DFT results

Q: What does r2SCAN+D3(BJ) give for trigonal Zr2SSeTe2 in P3m1 (+1.6% [11-20] uniaxial strain)?
A: The D(E) averaged from about 0.2 eV below to about 0.2 eV above E_F is 0.366 states/eV per atom, the total energy per atom referenced to zero strain is 1.748 meV atom⁻¹ and the tension-positive uniaxial stress is 1.284 GPa.

Q: What does LDA give for Zr2MoAu in Fm-3m (+1% biaxial strain in the (001) plane)?
A: The D(E) averaged from about 0.2 eV below to about 0.2 eV above E_F is 0.808 states/eV per atom and the mean Fermi velocity ⟨v_F⟩ is 3.940 10⁵ m/s.